DFT results

When a substitutional rhenium impurity at the magnesium site (Re_Mg) in CdMg3Te4 in #215 (an ordered alloy) is calculated with HSE06, the zero phonon line (electron capture at charge +1) is 1.73 eV, the relaxation energy (electron capture at charge +1) is 0.43 eV, the mean phonon energy (electron capture at charge +1) is 18 meV, the lower bound on the Huang Rhys factor (electron capture at charge +1) is 23.4, the classical barrier to nonradiative capture (electron capture at charge +1) is 1.00 eV and the emission peak if radiative (electron capture at charge +1) is 1.30 eV.
When a substitutional tantalum impurity at the antimony site (Ta_Sb) in BiSbTe3 in #10 (an ordered alloy) is calculated with r2SCAN+rVV10 with HSE06 band edges (remark: an unsure finite-size correction; a charge may not be stable; this method missed its lab check on levels), the zero phonon line (hole capture at charge +1) is 0.43 eV, the relaxation energy (hole capture at charge +1) is 0.12 eV and the emission width at 300 K (hole capture at charge +1) is 0.19 eV.
When a substitutional yttrium impurity at the aluminum site (Y_Al) in rhombohedral AlLaO3 in #167 is calculated with DD-RSH-CAM, the zero phonon line (electron capture at charge +1) is 5.32 eV, the relaxation energy (electron capture at charge +1) is 1.47 eV, the mean phonon energy (electron capture at charge +1) is 64 meV, the lower bound on the Huang Rhys factor (electron capture at charge +1) is 23.1, the classical barrier to nonradiative capture (electron capture at charge +1) is 2.51 eV and the emission peak if radiative (electron capture at charge +1) is 3.85 eV.
When a substitutional vanadium impurity at the boron site in cubic BAs is calculated with r2SCAN with HSE06 band edges (remark: this method missed its lab check on levels), the zero phonon line (hole capture at charge -1) is 1.08 eV, the relaxation energy (hole capture at charge -1) is 0.10 eV, the mean phonon energy (hole capture at charge -1) is 56 meV, the lower bound on the Huang Rhys factor (hole capture at charge -1) is 1.7, the classical barrier to nonradiative capture (hole capture at charge -1) is 2.48 eV and the emission width at 300 K (hole capture at charge -1) is 0.19 eV.
We ran HSE06 on a substitutional selenium impurity at the oxygen site (Se_O) in wurtzite BeO in #186 and found that its zero phonon line (electron capture at charge +1) is 7.35 eV, its relaxation energy (electron capture at charge +1) is 1.47 eV, its mean phonon energy (electron capture at charge +1) is 91 meV, its lower bound on the Huang Rhys factor (electron capture at charge +1) is 16.1, its classical barrier to nonradiative capture (electron capture at charge +1) is 5.91 eV and its emission peak if radiative (electron capture at charge +1) is 5.89 eV.
We ran r2SCAN+rVV10 with HSE06 band edges on a substitutional gold impurity at the arsenic site (Au_As) in α-As2Se3 (on the 4e site with 3 Se neighbours at a mean 2.43 Å) (remark: a lower state may be missing) and found that its zero phonon line (electron capture at charge 0) is 1.16 eV, its relaxation energy (electron capture at charge 0) is 0.24 eV, its mean phonon energy (electron capture at charge 0) is 16 meV, its lower bound on the Huang Rhys factor (electron capture at charge 0) is 15.4, its classical barrier to nonradiative capture (electron capture at charge 0) is 0.85 eV and its emission width at 300 K (electron capture at charge 0) is 0.27 eV.
When a substitutional tungsten impurity at the aluminum site (W_Al) in luzonite AlGa3As4 (an ordered alloy) is calculated with HSE06, the zero phonon line (hole capture at charge 0) is 1.02 eV, the relaxation energy (hole capture at charge 0) is 0.06 eV, the emission peak if radiative (hole capture at charge 0) is 0.96 eV and the emission width at 300 K (hole capture at charge 0) is 0.13 eV.
We ran HSE06 on Se on N's site in GaAl7N8 in Cm (an ordered alloy, on the 4b site with 3 Al + 1 Ga neighbours at a mean 1.90 Å) (remark: a lower state may be missing; this method missed its lab check on levels) and found that its zero phonon line (hole capture at charge 0) is 4.92 eV, its relaxation energy (hole capture at charge 0) is 1.15 eV, its mean phonon energy (hole capture at charge 0) is 71 meV, its lower bound on the Huang Rhys factor (hole capture at charge 0) is 16.1, its classical barrier to nonradiative capture (hole capture at charge 0) is 3.10 eV and its emission peak if radiative (hole capture at charge 0) is 3.77 eV.
When nitrogen in an interstitial position (N_i) in trigonal Te in #152 is calculated with DD-RSH-CAM (remark: an unsure finite-size correction; a lower state may be missing; this method missed its lab check on levels), the zero phonon line (electron capture at charge 0) is 0.23 eV.
When a substitutional phosphorus impurity at the oxygen site (P_O) in tetragonal TiPbO3 (on the 2c site with 2 Ti neighbours at a mean 1.97 Å) is calculated with r2SCAN with HSE06 band edges (remark: this method missed its lab check on levels), the zero phonon line (electron capture at charge 0) is 1.65 eV, the relaxation energy (electron capture at charge 0) is 0.54 eV, the mean phonon energy (electron capture at charge 0) is 52 meV, the lower bound on the Huang Rhys factor (electron capture at charge 0) is 10.4, the classical barrier to nonradiative capture (electron capture at charge 0) is 0.56 eV and the emission width at 300 K (electron capture at charge 0) is 0.45 eV.
We ran HSE06 on a substitutional iron impurity at the gallium site (Fe_Ga) in AlGa7As8 in #216 (an ordered alloy, on the 24g site with 4 As neighbours at a mean 2.46 Å) (remark: this method missed its lab check on levels) and found that its zero phonon line (electron capture at charge 0) is 1.06 eV, its relaxation energy (electron capture at charge 0) is 0.08 eV, its emission peak if radiative (electron capture at charge 0) is 0.99 eV and its emission width at 300 K (electron capture at charge 0) is 0.15 eV.
We ran HSE06 on a substitutional cerium impurity at the aluminum site (Ce_Al) in Al7BN8 in #8 (an ordered alloy, on the 4b site with 4 N neighbours at a mean 1.90 Å) (remark: not checked against measurements) and found that its zero phonon line (hole capture at charge 0) is 2.68 eV, its relaxation energy (hole capture at charge 0) is 1.16 eV, its mean phonon energy (hole capture at charge 0) is 70 meV, its classical barrier to nonradiative capture (hole capture at charge 0) is 0.50 eV, its emission peak if radiative (hole capture at charge 0) is 1.52 eV and its emission width at 300 K (hole capture at charge 0) is 0.72 eV.
We ran HSE06 on carbon in an interstitial position (C_i) in Al3InP4 in #215 (an ordered alloy) (remark: a lower state may be missing; this method missed its lab check on levels) and found that its zero phonon line (hole capture at charge 0) is 1.35 eV, its relaxation energy (hole capture at charge 0) is 0.19 eV, its mean phonon energy (hole capture at charge 0) is 49 meV, its lower bound on the Huang Rhys factor (hole capture at charge 0) is 3.8, its classical barrier to nonradiative capture (hole capture at charge 0) is 1.81 eV and its emission peak if radiative (hole capture at charge 0) is 1.17 eV.
When a substitutional carbon impurity at the germanium site (C_Ge) in Ge4SeS3 in #2 (an ordered alloy, on the 2i site with 2 S + 1 Se neighbours at a mean 2.47 Å) is calculated with DD-RSH-CAM, the zero phonon line (electron capture at charge +1) is 0.80 eV.
When a substitutional arsenic impurity at the oxygen site (As_O) in rhombohedral YOF in #166 is calculated with r2SCAN with HSE06 band edges (remark: a charge may not be stable; this method missed its lab check on levels), the zero phonon line (hole capture at charge -1) is 3.38 eV, the relaxation energy (hole capture at charge -1) is 0.99 eV, the mean phonon energy (hole capture at charge -1) is 49 meV, the lower bound on the Huang Rhys factor (hole capture at charge -1) is 20.1, the classical barrier to nonradiative capture (hole capture at charge -1) is 1.44 eV and the emission width at 300 K (hole capture at charge -1) is 0.60 eV.
We ran r2SCAN with HSE06 band edges on a substitutional vanadium impurity at the titanium site in TiZrPb2O6 in #160 (remark: this method missed its lab check on levels) and found that its zero phonon line (hole capture at charge 0) is 1.99 eV, its relaxation energy (hole capture at charge 0) is 0.88 eV, its mean phonon energy (hole capture at charge 0) is 68 meV, its classical barrier to nonradiative capture (hole capture at charge 0) is 0.35 eV and its emission width at 300 K (hole capture at charge 0) is 0.62 eV.
When K on Al's site in Al2SbAs in P-4m2 (an ordered alloy) is calculated with DD-RSH-CAM (remark: a charge may not be stable), the zero phonon line (electron capture at charge 0) is 0.81 eV, the relaxation energy (electron capture at charge 0) is 0.16 eV, the mean phonon energy (electron capture at charge 0) is 25 meV, the classical barrier to nonradiative capture (electron capture at charge 0) is 0.64 eV, the emission peak if radiative (electron capture at charge 0) is 0.65 eV and the emission width at 300 K (electron capture at charge 0) is 0.22 eV.
We ran r2SCAN with HSE06 band edges on Ni on Mg's site in MgZn3Se4 in P-43m (an ordered alloy) (remark: this method missed its lab check on levels) and found that its zero phonon line (hole capture at charge -1) is 2.04 eV, its relaxation energy (hole capture at charge -1) is 0.23 eV, its mean phonon energy (hole capture at charge -1) is 21 meV, its lower bound on the Huang Rhys factor (hole capture at charge -1) is 11.0, its classical barrier to nonradiative capture (hole capture at charge -1) is 3.55 eV and its emission width at 300 K (hole capture at charge -1) is 0.26 eV.
We ran HSE06 on a substitutional iridium impurity at the gallium site (Ir_Ga) in AlGa3P4 in #215 (an ordered alloy) (remark: a lower state may be missing) and found that its zero phonon line (electron capture at charge +1) is 1.60 eV, its relaxation energy (electron capture at charge +1) is 0.24 eV, its mean phonon energy (electron capture at charge +1) is 29 meV, its lower bound on the Huang Rhys factor (electron capture at charge +1) is 8.3, its classical barrier to nonradiative capture (electron capture at charge +1) is 1.95 eV and its emission peak if radiative (electron capture at charge +1) is 1.37 eV.
We ran DD-RSH-CAM on a substitutional cadmium impurity at the germanium site (Cd_Ge) in quartz-type GeO2 (remark: a charge may not be stable) and found that its zero phonon line (electron capture at charge 0) is 4.19 eV, its relaxation energy (electron capture at charge 0) is 1.49 eV, its mean phonon energy (electron capture at charge 0) is 62 meV, its lower bound on the Huang Rhys factor (electron capture at charge 0) is 23.9, its classical barrier to nonradiative capture (electron capture at charge 0) is 1.22 eV and its emission peak if radiative (electron capture at charge 0) is 2.70 eV.
When a substitutional arsenic impurity at the aluminum site (As_Al) in AlInP2 in #115 is calculated with DD-RSH-CAM, the zero phonon line (electron capture at charge +1) is 1.21 eV, the relaxation energy (electron capture at charge +1) is 0.21 eV, the mean phonon energy (electron capture at charge +1) is 38 meV, the lower bound on the Huang Rhys factor (electron capture at charge +1) is 5.5, the classical barrier to nonradiative capture (electron capture at charge +1) is 1.21 eV and the emission peak if radiative (electron capture at charge +1) is 1.00 eV.
We ran r2SCAN with HSE06 band edges on a substitutional platinum impurity at the tantalum site (Pt_Ta) in orthorhombic Ta3N5 (on the 8f site with 6 N neighbours at a mean 2.09 Å) and found that its zero phonon line (hole capture at charge +2) is 1.41 eV, its relaxation energy (hole capture at charge +2) is 0.77 eV, its mean phonon energy (hole capture at charge +2) is 97 meV and its classical barrier to nonradiative capture (hole capture at charge +2) is 0.13 eV.
When titanium in an interstitial position (Ti_i) in Zn4SeS3 in #215 (an ordered alloy) is calculated with r2SCAN with HSE06 band edges (remark: a lower state may be missing), the zero phonon line (hole capture at charge +1) is 1.71 eV, the relaxation energy (hole capture at charge +1) is 0.30 eV, the mean phonon energy (hole capture at charge +1) is 31 meV, the lower bound on the Huang Rhys factor (hole capture at charge +1) is 9.6, the classical barrier to nonradiative capture (hole capture at charge +1) is 1.70 eV and the emission width at 300 K (hole capture at charge +1) is 0.31 eV.
We ran r2SCAN with HSE06 band edges on a substitutional boron impurity at the oxygen site (B_O) in SnZn2O4 in #91 (on the 8d site with 2 Zn + 2 Sn neighbours at a mean 2.11 Å) (remark: an unsure finite-size correction) and found that its zero phonon line (hole capture at charge +4) is 1.68 eV, its relaxation energy (hole capture at charge +4) is 1.25 eV, its mean phonon energy (hole capture at charge +4) is 44 meV, its lower bound on the Huang Rhys factor (hole capture at charge +4) is 28.3 and its classical barrier to nonradiative capture (hole capture at charge +4) is 0.04 eV.
We ran HSE06 on a substitutional iridium impurity at the aluminum site (Ir_Al) in Al3GaP4 in #215 (an ordered alloy) and found that its zero phonon line (electron capture at charge +1) is 1.42 eV, its relaxation energy (electron capture at charge +1) is 0.19 eV, its mean phonon energy (electron capture at charge +1) is 36 meV, its lower bound on the Huang Rhys factor (electron capture at charge +1) is 5.1, its classical barrier to nonradiative capture (electron capture at charge +1) is 2.05 eV and its emission peak if radiative (electron capture at charge +1) is 1.23 eV.